Calculated properties

We ran DFT (LDA) on FeSi-type ruthenium monosilicide and found that its lattice parameter a is 4.664 Å, its mass per unit volume is 8.457 g/cm^3, its average nearest-neighbour interatomic distance is 2.365 Å and its minimum atomic pair distance r_min is 2.365 Å. As measured, it has a = 4.703 Å (FeSi type) and a density of 8.3 g/cm³ (cubic, T^4). When Co-site Ru (site 3 of 4) in Co8GeSi7 (space group R3, no. 146) (12.5% Ru) is calculated with DFT (PBE), the lattice parameter a is 6.353 Å, the unit-cell parameter c is 15.65 Å, the average distance from the dopant site to its 13 nearest neighbors is 2.608 Å and the change in average atomic volume is 3.066 %. We ran rev-vdW-DF2 on a neutral Te-on-W antisite defect (next to 3 S and 3 Te) in W2SSeTe2 (space group P3m1, no. 156) (24-atom cell) and found that its calculated energy separation between the highest filled and lowest empty states is 0.000 eV. When a neutral Hf-site vacancy in Hf2TaC3 (space group P-3m1, no. 164) (24-atom cell, from the pure elements) is calculated with AM05 (remark: doubtful: it includes the strain energy of another functional's geometry), the E_f is 8.3 eV.